When the wet-etch step in which aqueous HF cleaves the Ge-H bond of SiGe (modeled as the cluster GeH2(SiH3)-H) (3 further explicit waters, etchant at 1 mol/L, direct path with no adduct) is calculated with DLPNO-CCSD(T)/CBS//B3LYP-D4 plus ωB97M-V/SMD solvation (remark: this method missed its lab check; the change with temperature is unreliable; ωB97M-V's barriers for Ge and SiGe are far above those from measured etch rates), the log10 of the Eyring rate per bond in s⁻¹ (80 °C, 1 mol/L of etchant) is -13.2. When Al–O bond cleavage in Al(OH)2(H2O)-OAl(OH)2(H2O) (a cluster model of Al2O3) by OH⁻ in aqueous solution (3 further explicit waters, etchant at 1 mol/L, hydrolysis) is calculated with r²SCAN-D4/SMD//B3LYP-D4 (remark: this method missed its lab check; the change with temperature is unreliable; the metal has fewer neighbors than in many solids, so may react far more easily than its film; the metal may hold too few waters; ωB97M-V's barriers on metals are below measured ones; forms with a further bridge, which can be much lower, were left out), the log10 of the Eyring rate per bond in s⁻¹ (80 °C, 1 mol/L of etchant) is 8.7. We ran LC-ωPBE-D3(BJ)/SMD//B3LYP-D4 on Sc–O bond cleavage in ScF2(H2O)-OSc(OH)2(H2O) (a cluster model of Sc2O3) by OH⁻ in aqueous solution (3 further explicit waters, etchant at 1 mol/L, hydrolysis) (remark: this method missed its lab check; the change with temperature is unreliable; the metal has fewer neighbors than in many solids, so may react far more easily than its film; the metal may hold too few waters; ωB97M-V's barriers on metals are below measured ones; forms with a further bridge, which can be much lower, were left out) and found that its log10 of the Eyring rate per bond in s⁻¹ (80 °C, 1 mol/L of etchant) is 5.0. When the aqueous cleavage of the Si-H bond of Si(OSiH3)(SiH3)(OH)-H (a cluster model of silicon with oxygen) by F⁻ (3 further explicit waters, etchant at 1 mol/L, associative path) is calculated with r²SCAN-D4/SMD//B3LYP-D4 (remark: this method missed its lab check; the change with temperature is unreliable), the log10 of the Eyring rate per bond in s⁻¹ (80 °C, 1 mol/L of etchant) is 4.1. When the aqueous cleavage of the Si-O bond of SiH2(OH)-OSiH3 (a cluster model of hydrogen silsesquioxane) by water (helped by H3PO4) (3 further explicit waters, etchant at 1 mol/L, associative path) is calculated with r²SCAN-D4/SMD//B3LYP-D4 (remark: this method missed its lab check; the change with temperature is unreliable), the log10 of the Eyring rate per bond in s⁻¹ (80 °C, 1 mol/L of etchant) is 2.6 and the log10 of the Eyring rate per bond in s⁻¹ (160 °C, 1 mol/L of etchant) is 2.5. We ran LC-ωPBE-D3(BJ)/SMD//B3LYP-D4 on Si–N bond cleavage in Si(NH2)2F-NHSiH3 (silicon nitride cluster model) via acid hydrolysis with aqueous H3O⁺ (1 further explicit water, etchant at 1 mol/L, associative path) (remark: this method missed its lab check; the change with temperature is unreliable; probably overstates the barrier, as another protonated group would leave first; with so few waters the separated reactants lie too high, so the etchant seems too reactive; ωB97M-V's Si-N barriers are far below those from measured etch rates) and found that its log10 of the Eyring rate per bond in s⁻¹ (80 °C, 1 mol/L of etchant) is 2.2 and its log10 of the Eyring rate per bond in s⁻¹ (160 °C, 1 mol/L of etchant) is 3.9. We ran PBE0-D3(BJ)/SMD//B3LYP-D4 on the aqueous cleavage of the Hf-O bond of Hf(OH)3-OY(OH)2(H2O) (a cluster model of doped or mixed HfO2) by OH⁻ (3 further explicit waters, etchant at 1 mol/L, hydrolysis) (remark: this method missed its lab check; the change with temperature is unreliable; the metal has fewer neighbors than in many solids, so may react far more easily than its film; the metal may hold too few waters; ωB97M-V's barriers on metals are below measured ones; forms with a further bridge, which can be much lower, were left out) and found that its log10 of the Eyring rate per bond in s⁻¹ (80 °C, 1 mol/L of etchant) is 4.3. We ran LC-ωPBE-D3(BJ)/SMD//B3LYP-D4 on the attack of H3PO4(aq) that breaks the Si–N bond of Si(OH)3-NHSiH3 (a cluster representing silicon nitride) (3 further explicit waters, etchant at 1 mol/L, associative path) (remark: this method missed its lab check; the change with temperature is unreliable; ωB97M-V's Si-N barriers are far below those from measured etch rates) and found that its log10 of the Eyring rate per bond in s⁻¹ (80 °C, 1 mol/L of etchant) is 4.5 and its log10 of the Eyring rate per bond in s⁻¹ (160 °C, 1 mol/L of etchant) is 3.9. When the aqueous cleavage of the Si-O bond of Si(OH)-O at a corner of the cage Si4O6, whose other corners bear H (a cluster model of SiO2) by F⁻ (3 further explicit waters, etchant at 1 mol/L, associative path) is calculated with LC-ωPBE-D3(BJ)/SMD//B3LYP-D4 (remark: this method missed its lab check; the change with temperature is unreliable), the log10 of the Eyring rate per bond in s⁻¹ (80 °C, 1 mol/L of etchant) is 5.3. When Si–Ge bond cleavage in Si(GeH3)(OH)2-GeH3 (a cluster model of SiGe) by HF2⁻ in aqueous solution (3 further explicit waters, etchant at 1 mol/L, associative path) is calculated with r²SCAN-D4/SMD//B3LYP-D4 (remark: this method missed its lab check; the change with temperature is unreliable; ωB97M-V's barriers for Ge and SiGe are far above those from measured etch rates), the log10 of the Eyring rate per bond in s⁻¹ (80 °C, 1 mol/L of etchant) is 4.2. When the aqueous cleavage of the In-O bond of In(OH)2(H2O)-OZn(OH)(H2O)2 (a cluster model of an oxide of In, Ga, Zn or Sn, such as IGZO or ITO) by acid hydrolysis with H3O⁺ (3 further explicit waters, etchant at 1 mol/L, hydrolysis) is calculated with PBE0-D3(BJ)/SMD//B3LYP-D4 (remark: this method missed its lab check; the change with temperature is unreliable; the metal has fewer neighbors than in many solids, so may react far more easily than its film; the metal may hold too few waters; ωB97M-V's barriers on metals are below measured ones; forms with a further bridge, which can be much lower, were left out), the log10 of the Eyring rate per bond in s⁻¹ (80 °C, 1 mol/L of etchant) is 6.3 and the log10 of the Eyring rate per bond in s⁻¹ (160 °C, 1 mol/L of etchant) is 7.3. When acid hydrolysis of the Si–N bond in the SiCN cluster model Si(CH3)(OH)2-NHSiH3 by aqueous H3O⁺ (3 further explicit waters, etchant at 1 mol/L, associative path) is calculated with ωB97M-V/C-PCM//B3LYP-D4 (remark: this method missed its lab check; the change with temperature is unreliable; ωB97M-V's Si-N barriers are far below those from measured etch rates), the log10 of the Eyring rate per bond in s⁻¹ (80 °C, 1 mol/L of etchant) is 5.3 and the log10 of the Eyring rate per bond in s⁻¹ (160 °C, 1 mol/L of etchant) is 4.6.